{"compound": "rutile SnO2", "space_group": "P42/mnm", "system": "In on Sn's site next to Sb on Sn's site, in its lowest form at each charge", "method": "HSE06 hybrid DFT", "remark": "the supercell may bias an open shell's anisotropy; not checked against measurements", "lowest principal value of the elastic dipole tensor for q = +1, E_F = E_VBM (positive = expansive) [eV]": -2.3, "P_2 (principal elastic dipole components ordered P_1 ≤ P_2 ≤ P_3, positive = expansive), q = +1, E_F = E_VBM [eV]": 4.1, "largest eigenvalue of the defect force-dipole tensor at charge +1, with the Fermi level at the valence band edge (positive when the defect expands the lattice) [eV]": 8.0}
{"compound": "α-cristobalite SiO₂(101) surface with 4.9 single silanol groups per nm²", "system": "band of the bend of OH bonded to Si (the lower in wavenumber of 2 such; one mode per cell) at the reacting site before the step O-Ru(C5H5)* + H2O + H2O → O-Ru(OH)* + CpH + H2O (earlier: RuCp2 binds at O-H and loses Cp as CpH), cell area 1.6 nm²", "method": "rev-vdW-DF2", "remark": "not checked against measurements", "surface-normal component of the infrared intensity per cell [km/mol]": 10}
{"compound": "clean Al(111) surface", "system": "O atom (bonded to H and C, and to Al of the surface) of intact adsorbed iPrOH, adsorbed at a surface density of 0.91 × 10¹⁴ per cm²", "method": "PBEsol ΔSCF on r2SCAN+rVV10 geometries", "remark": "its lab check passed, but had no case like this", "E_B(O 1s) (E_F = 0, calibrated to one experimental line) [eV]": 534.04}
{"compound": "the aqueous oxidation of the Si-Si bond of SiH2(SiH3)-SiH3 (a cluster model of silicon) by HO2⁻", "system": "no further explicit waters, etchant at 1 mol/L, multistep oxidation", "method": "r2SCAN-D4/SMD//B3LYP-D4", "remark": "this method missed its lab check; with so few waters the barrier may be far off", "free energy of activation ΔG_act (25 °C, max. rise from reactants or any prior minimum) [kJ/mol]": 35.3, "log10 of the Eyring rate constant per bond (s⁻¹) at 25 °C and 1 M etchant": 6.6}
{"compound": "gas-phase dissociative ionization e⁻ + Pt(CO)2(NMe3) → Pt(CO)(NMe3) + CO⁺ + 2 e⁻", "method": "PBE0-D3(BJ)//ωB97X-D3(BJ)", "remark": "not checked against measurements", "thermochemical threshold at 0 K [eV]": 14.80}
{"compound": "amorphous multicomponent oxide with In, Ga and Zn cations in a mole ratio of 1:3:6", "system": "In atom (bonded to 5 O at 2.10 to 2.17 Å), sample 6, generated by quenching, no defect introduced", "method": "LAK on r2SCAN geometries", "remark": "such values missed their lab check, which had only other elements; a learned potential made the glass", "¹¹⁵In C_Q [MHz]": 148}
{"compound": "bare α-Al2O3(0001)", "system": "reaction Ta(NtBu)(NEt2)3 → Ta(NtBu)(NEt2)2* + NEt2* (dissociative adsorption), 1.37 nm² cell", "method": "RPBE//r2SCAN+rVV10", "remark": "r2SCAN+rVV10 missed its lab check on barriers", "transition-state energy above the adsorbed reactants [eV]": 0.60, "energy of the transition state with respect to the infinitely separated reactants [eV]": 0.29, "activation barrier for the reverse reaction [eV]": -0.01}
{"compound": "O vacancy plus N close to the interface between amorphous Al₂O₃ and a MoS₂ monolayer", "system": "1.5 Å from interface 1 on the amorphous Al₂O₃ side", "method": "HSE06+D3(BJ)", "remark": "one site in one model; the defect moves or rebonds away from this site; its depth differs with its charge; this method missed its lab check", "isotropic part of the 14N hyperfine tensor at the atom with the largest spin, charge state +2 [MHz]": 25.1}
{"compound": "P-4m2 Si₃Ge with 1.9×10²⁰ Sb atoms/cm³ occupying 1.56% of the Ge positions", "system": "long-range-ordered alloy, regularly spaced neutral dopants, constrained to the pristine r2SCAN cell, no SO coupling", "method": "LAK on r2SCAN geometries", "remark": "not checked against measurements", "electron–dopant scattering potential (rms matrix element × cell volume) for states 0.40 Å⁻¹ apart and 0.20 eV from the band edge [eV Å³]": 43}
{"compound": "nitrided SiO₂ on the (112̄0) face of 4H-SiC", "system": "Si atom (bonded to 4 O at 1.60 to 1.64 Å; 5.2 Å from the defect's centre; 3.5 Å into the amorphous SiO2 from the interface) at interstitial H (charge +1; at the interface) in a stack", "method": "HSE06 hybrid DFT", "remark": "one small model of the interface", "net charge on Si from ground-state IAO population analysis [e]": 1.86}
{"compound": "ordered Hf₀.₅Zr₀.₅O₂", "space_group": "Pc, #7", "system": "Ga_Hf–Ta_Hf center, atomically ordered alloy, global-minimum geometry for each charge state q", "method": "HSE06 hybrid DFT", "remark": "not checked against measurements", "lowest principal value of the elastic dipole tensor for q = -2, E_F = E_VBM (positive = expansive) [eV]": -2.6, "P_2 (principal elastic dipole components ordered P_1 ≤ P_2 ≤ P_3, positive = expansive), q = -2, E_F = E_VBM [eV]": 9.6, "largest eigenvalue of the defect force-dipole tensor at charge -2, with the Fermi level at the valence band edge (positive when the defect expands the lattice) [eV]": 12.5}
{"compound": "clean (100) face of germanium with p(2×2)-ordered buckled dimers", "system": "band of the torsion of CH3 bonded to N (mixed with the skeletal bend at Hf bonded to two Ge and three N; 4 modes per cell) at the reacting site after the step Hf(NMe2)4 → Hf(NMe2)3* + NMe2*, cell area 1.3 nm²", "method": "DFT (PBEsol)", "remark": "not checked against measurements; another conformer than in r2SCAN+rVV10; the product may have lower forms", "surface-normal component of the infrared intensity per cell [km/mol]": 1.9}
{"compound": "conversion of adsorbed CH₃CH₂I to adsorbed CH₂CH₂I plus adsorbed hydrogen on Ir(111) covered beforehand by 1.9 hfac per nm²", "system": "1.61 nm² cell, hfac: hexafluoroacetylacetonate", "method": "harmonic transition-state theory on rev-vdW-DF2", "remark": "this method missed its lab check on clean surfaces' barriers; any barrier to entering the layer is left out", "log10 of the unblocked reaction probability per gas-surface encounter at 300 °C (no blocking by the layer)": -0.2}
{"compound": "bilayer of GaSe-type GaInS2 (S-Ga-In-S from the bottom) on HfSe2 with its upper layer shifted 5/6 of the cell's long diagonal from AbC CaaC stacking", "system": "notation read upward, anions as capital letters, coherently strained to a shared lattice, AbC-AbbA at 1/3", "method": "r2SCAN+rVV10", "remark": "not checked against measurements", "energy relative to AbC AbbA stacking [meV per unit cell]": 52.07, "d_int (distance between the layers' facing atomic planes) [Å]": 3.518, "potential step ΔV (upper minus lower vacuum) [mV]": -317.6}
{"compound": "bare Ni(111)", "system": "ordered monolayer of the phosphonic acid C11H25O4P (R-PO(OH)2 → RPO3H* + ½ H2, R = 11-hydroxyundecyl), 4.81 molecules per nm², 1 per cell", "method": "BEEF-vdW on rev-vdW-DF2 geometries", "remark": "not checked against measurements", "average reaction energy per adsorbate (uncoated surface and gas as reference, negative = favourable) [eV]": -1.89, "work function of the surface without the monolayer [eV]": 5.28}
{"compound": "am-In₂O₃", "system": "In atom (bonded to 6 O; 3.71 Å from the defect) at interstitial H (charge -1; as a hydroxyl; nearest metals In at 2.6 Å, In at 2.7 Å, In at 2.7 Å, In at 2.9 Å and In at 2.9 Å)", "method": "r2SCAN meta-GGA", "remark": "not checked against measurements; a learned potential made the glass; metals trap two of the electrons, and in HSE06 such forms are almost never as stable as charge +1; includes a lasting rearrangement of the glass; without the cell's charged background, about 0.2 eV higher per unit of positive charge; with the core hole its sign may differ", "ΔE_B(In 1s, initial state) with respect to the pristine-film In average [eV]": -0.41, "In 1s binding energy shift without final-state effects, relative to the same atom in the absence of the defect [eV]": 0.15}
{"compound": "molybdenum", "space_group": "Im3̄m, #229", "system": "ordered alloy with arsenic at a site fraction x = 1/16 on the molybdenum sublattice, Mo₁₅As cell in Pm-3m, no net charge, uniaxial-stress tension in [100], other stress components zero", "method": "DFT (PBEsol)", "true tensile stress at 13.8% strain [GPa]": 23.6, "true tensile stress at 15% strain [GPa]": 22.6}
{"compound": "tetragonal P42/nmc Hf₀.₂₅Zr₀.₇₅O₂ with Si substituting 6.25% of the cations", "system": "zero stress, one Zr₂₃Hf₇Si₂O₆₄ special quasirandom structure (SQS)", "method": "HSE06 on r2SCAN+rVV10 geometries", "remark": "not checked against measurements; a more distorted form of the stress-free polar phase is lower", "E_HOMO − E_HOMO(polar Pca2_1 phase), anion-aligned [eV]": -0.09, "anion-aligned conduction band edge, with the polar Pca21 phase's conduction band edge as zero [eV]": 0.14}
{"compound": "Si–Ge bond oxidation by peracetic acid in water (SiF₃–Ge(SiH₃)₃ cluster model of SiGe)", "system": "extra explicit H2O: 3, etchant: 1 mol/L, reaction type: multistep oxidation", "method": "PBE0-D3(BJ)/SMD//B3LYP-D4", "remark": "this method missed its lab check", "free energy of the pre-reaction complex with respect to the isolated reactants at 25 °C [kJ/mol]": 30.4, "ΔG_TS1 referenced to the separate reactants (Si–O bond making and H transfer, T = 25 °C) [kJ/mol]": 32.5, "G_rel of the 1st intermediate (adduct, T = 25 °C, referenced to separated reactants) [kJ/mol]": 21.5, "relative free energy of TS2 at 25 °C (Si-O bond formation, separated reactants taken as zero) [kJ/mol]": 46.2, "G(INT2, adduct) − G(separated reactants) at 25 °C [kJ/mol]": 20.4, "Gibbs energy of the third transition state relative to the separated reactants (Ge-O forms, Si-Ge breaks and O-O breaks, 25 °C) [kJ/mol]": 33.4}
{"compound": "TiSi₂O₆ in non-crystalline form", "system": "one CH4 molecule, at one cell's bottleneck, in a ring of 1 Ti, 5 Si and 6 O atoms, centred 1.81 Å from the nearest atom of the undisturbed glass, closest contact H to O 2.07 Å", "method": "r2SCAN+rVV10", "remark": "not checked against measurements; a learned potential made the glass", "gas permeation barrier, taken as the maximum insertion energy along the easiest path through the glass with respect to the free gas [eV]": 1.84, "percolation barrier for diffusion through the glass, measured from the deepest site [eV]": 2.17, "permeation-barrier zero-point correction ΔE_ZPE [eV]": 0.17}
{"compound": "clean Ru(0001) surface", "system": "N atom (in C2H6N; bonded to 2 C, and to 2 Ru of the surface) of the adsorbed product of the step SiMe3(NMe2) → SiMe3* + NMe2*, adsorbed at a surface density of 0.99 × 10¹⁴ per cm²", "method": "RPBE ΔSCF on r2SCAN+rVV10 geometries", "remark": "not checked against measurements; the product may have lower forms", "core-level N 1s binding-energy shift (relative to N bonded to 2 C and Si in gaseous SiMe3(NMe2), after adding the adsorbate-free surface's work function) [eV]": -0.32}
{"compound": "ruthenium aluminide", "space_group": "Pm3̄m, #221", "system": "suspended (100)-oriented film, 1.04 nm in thickness,, 7-atomic-layer slab, Al termination on both surfaces, ordered H overlayer adsorbed on the upper one at a coverage of 5.6 atoms/nm², 300 K, current ∥ [010], atomic-sphere projection", "method": "r2SCAN meta-GGA", "fraction of the ballistic conductance carried by layer 5 from the top (Al) [%]": 0.8}
{"compound": "cadmium telluride", "space_group": "F4̄3m, #216", "system": "Na on Cd's site at the Cd core of the Frank partial of interstitial type, 1/3⟨111⟩ partial dislocation, line along ⟨110⟩, fault in the (111) plane, core configuration of lowest energy found, periodic images of the defect 18.5 Å apart along the line", "method": "HSE06 on r2SCAN geometries", "remark": "not checked against measurements", "ground-state charge of the core-segregated defect, Fermi level 65% of the gap above the valence band edge [e]": 1, "thermodynamically stable defect charge state in bulk, E_F at 65% of the band gap above the VBM [e]": -1}
{"compound": "the intermediate in the aqueous cleavage of the In-As bond of In(OH)2(H2O)-AsH2 (a cluster model of InAs) by acid hydrolysis with H3O⁺", "system": "6 further explicit waters, etchant at 1 mol/L, hydrolysis; at this point: with the bond whole and no new group other than water on the metal", "method": "ωB97M-V/SMD//B3LYP-D4", "In–As(leaving group) Wiberg bond index": 0.51, "IAO atomic charge at the In centre [e]": 1.46, "net atomic charge of the leaving As from IAO population analysis [e]": 0.30}